compound  symmetry  functional  remark  highest phonon wavenumber at q = 0 (without LO–TO splitting) [cm⁻¹]
RuRh2Pt  I-4m2  PBEsol  without LO-TO splitting  222
Na2SrCoO4  I-4  PBEsol  without LO-TO splitting  696
Ru4Ir4Ni  I4/mmm  SevenNet-l3i5 (machine-learned potential)  without LO-TO splitting  233
Co2Pt3  I4/mmm  PBEsol  without LO-TO splitting  262